crystal  symmetry  system  experimental value  theory  remark  result
CuGa3Bi2Se2  P-4m2  -  -  PBEsol+D3(BJ)  -  electronic DOS in a window of about ±0.2 eV centered on the Fermi energy 0.156 states/eV per atom
rutile ruthenium oxide  -  uniaxial strain ε = +0.5% along [100]  -  DFT-r2SCAN  -  electron mean free path at 300 K 5.442 nm
Sr2Sc2O2S3  C2/m  -  -  DFT-r2SCAN  -  enthalpy of formation -2.81 eV atom⁻¹
NbMoAl  Imma  -  -  DFT-r2SCAN  -  average volume per atom 16.4 Å3/atom
ordered W0.5Mo1.5Nb  Cmmm  -  -  r²SCAN+D3(BJ)+SOC  -  electronic DOS in a window of about ±0.2 eV centered on the Fermi energy 0.488 states/eV per atom
IrZn2  Fm-3m  -  -  optB88-vdW  -  average volume per atom 17.3 Å3/atom
yttrium sulfide fluoride (YSF)  Pnma  -  -  r²SCAN+D3(BJ)  -  lowest q = 0 optical phonon frequency ν_opt (minus sign if imaginary) 35.84 cm-1; mean electronic dielectric constant ε_∞ 4.186; long-wavelength refractive index n_∞ averaged over polarisation directions 2.046
BiSbSTeSe  Cm  +2% biaxial strain in the (100) plane  -  PET-OMat-S+D3(BJ) (machine-learned potential)  -  lowest q = 0 optical phonon frequency ν_opt (minus sign if imaginary) 41.50 cm-1
MnRh2Al3  P4/mmm  (110)-plane biaxial strain: +1%  -  DFT-PBEsol  -  lowest q = 0 optical phonon frequency ν_opt (minus sign if imaginary) 117.2 cm-1
Rh4Au  I4/m  -  -  DFT-PBEsol  -  average volume per atom 14.2 Å3/atom
Zr2TiSe6  C2/m  -  -  DFT-HSE06  doubtful: it includes the strain energy of another functional's geometry  enthalpy of formation -1.43 eV atom⁻¹
Lu3HfPd4  Cm  -  -  PET-OMat-S (machine-learned potential)  -  lowest q = 0 optical phonon frequency ν_opt (minus sign if imaginary) 48.60 cm-1
Nb5Ag  Cmmm  +3% [100] uniaxial strain, lateral dimensions fixed  -  DFT-HSE06  -  electronic DOS in a window of about ±0.2 eV centered on the Fermi energy 0.682 states/eV per atom; strain energy E_s 10.60 meV atom⁻¹; σ (uniaxial, tension positive) 6.332 GPa
FrMgI3  P63/mmc  -  -  DFT-HSE06  -  length of lattice vector a 8.415 Å; unit-cell edge length c 7.093 Å; volumetric mass density 4.795 g cm⁻³; average nearest-neighbour interatomic distance 3.182 Å; avg. distance from Mg to its 6 NNs 2.925 Å
montroydite (mercury oxide)  -  -  band gap = 1.9 eV (montroydite)  TASK  -  calculated VBM–CBM gap 1.66 eV
rock-salt PbSe  Fm-3m  -  smallest direct gap = 0.29 eV (rocksalt, 300 K, direct)  rVV10  -  calculated E_g (direct) 0.369 eV